Compound; System; Method; Remark; D_0 [eV]
F atom loss from gaseous InF2I to form InFI; -; r2SCAN-D4//ωB97X-D3(BJ); not checked against measurements; 4.35
gas-phase dissociation Si(OMe)3(O2CH) → Si(OMe)3 + O2CH; -; ωB97M-V//ωB97X-D3(BJ); not checked against measurements; 5.62
the gas-phase dissociation Zr(OiPr)2 → Zr(OiPr) + OiPr; -; PBE0-D3(BJ)//ωB97X-D3(BJ); "not checked against measurements; a ground state's spin is unsure"; 4.97
the gas-phase dissociation RhCl2(NH2) → RhCl(NH2) + Cl; -; ωB97M-V//ωB97X-D3(BJ); "not checked against measurements; a ground state's spin is unsure"; 2.65
the gas-phase dissociation InCl2(StBu) → InCl2 + StBu; -; PBE0-D3(BJ)//ωB97X-D3(BJ); not checked against measurements; 2.84
gas-phase SiH2(NSi2H6) fragmentation yielding SiH2 and NSi2H6; -; CCSD(T)//ωB97X-D3(BJ); not checked against measurements; 3.75
I atom loss from gaseous NiI(NH2) to form Ni(NH2); -; r2SCAN-D4//ωB97X-D3(BJ); not checked against measurements; 3.23
gas-phase dissociation HfCl2(NEt2) → HfCl2 + NEt2; -; r2SCAN-D4//ωB97X-D3(BJ); not checked against measurements; 4.12
F atom loss from gaseous PF3 to form PF2; -; ωB97M-V//ωB97X-D3(BJ); not checked against measurements; 5.65
the gas-phase dissociation ReOCl3 → ReOCl2 + Cl; -; CCSD(T)//ωB97X-D3(BJ); "not checked against measurements; some of this molecule's thresholds have a large triples correction"; 2.98
the gas-phase dissociation TaS2 → TaS + S; -; ωB97M-V//ωB97X-D3(BJ); "not checked against measurements; a ground state's spin is unsure"; 5.06
the gas-phase dissociation RuF2Cl → RuFCl + F; -; PBE0-D3(BJ)//ωB97X-D3(BJ); not checked against measurements; 3.36
gas-phase dissociation IrCp(CO)(PH3) → Ir(CO)(PH3) + Cp; -; PBE0-D3(BJ)//ωB97X-D3(BJ); not checked against measurements; 3.89
gas-phase dissociation MoCp(NH2) → Mo(NH2) + Cp; -; r2SCAN-D4//ωB97X-D3(BJ); "not checked against measurements; a structure keeps a stray imaginary mode"; 3.58
Cl atom loss from gaseous ClNO to form NO; -; ωB97M-V//ωB97X-D3(BJ); not checked against measurements; 1.54
gas-phase dissociation RhMeF → RhMe + F; -; ωB97M-V//ωB97X-D3(BJ); "not checked against measurements; a ground state's spin is unsure"; 3.88
the gas-phase dissociation GeMeBr → GeMe + Br; -; CCSD(T)//ωB97X-D3(BJ); not checked against measurements; 3.53
gas-phase dissociation FeCpH → FeCp + H; -; CCSD(T)//ωB97X-D3(BJ); "not checked against measurements; a ground state's spin is unsure"; 3.13
Cl atom loss from gaseous CoCl3 to form CoCl2; -; ωB97M-V//ωB97X-D3(BJ); not checked against measurements; 1.61
H atom loss from gaseous IrHF2 to form IrF2; -; B2GP-PLYP-D3(BJ)//ωB97X-D3(BJ); not checked against measurements; 2.72
gas-phase dissociation MoCl4(PMe3)2 → MoCl3(PMe3)2 + Cl; -; ωB97M-V//ωB97X-D3(BJ); not checked against measurements; 3.14
the gas-phase dissociation PbF4 → PbF3 + F; -; r2SCAN-D4//ωB97X-D3(BJ); not checked against measurements; 2.94
gas-phase atomization of LiF to Li + F; -; CCSD(T)//ωB97X-D3(BJ); not checked against measurements; 5.90
Cl atom loss from gaseous ReCl2 to form ReCl; -; r2SCAN-D4//ωB97X-D3(BJ); "not checked against measurements; includes a large, rough spin-orbit shift; a ground state's spin is unsure"; 4.77
gas-phase atomization of BiF to Bi + F; -; B2GP-PLYP-D3(BJ)//ωB97X-D3(BJ); not checked against measurements; 3.92
gas-phase InCl(OH) fragmentation yielding InCl and OH; -; ωB97M-V//ωB97X-D3(BJ); not checked against measurements; 1.61
gas-phase dissociation Hf(vinyl)(OMe)3 → Hf(OMe)3 + C2H3; -; r2SCAN-D4//ωB97X-D3(BJ); not checked against measurements; 3.48
the gas-phase dissociation CHI2 → CI2 + H; -; PBE0-D3(BJ)//ωB97X-D3(BJ); not checked against measurements; 3.94
gas-phase dissociation InMe3(thf) → InMe3 + THF; thf: tetrahydrofuran; PBE0-D3(BJ)//ωB97X-D3(BJ); not checked against measurements; 0.53
gas-phase dissociation BeMe2 → BeMe + CH3; -; CCSD(T)//ωB97X-D3(BJ); not checked against measurements; 4.00
gas-phase dissociation FeCpH → FeH + Cp; -; r2SCAN-D4//ωB97X-D3(BJ); not checked against measurements; 3.68
F atom loss from gaseous WHF5 to form WHF4; -; CCSD(T)//ωB97X-D3(BJ); not checked against measurements; 4.27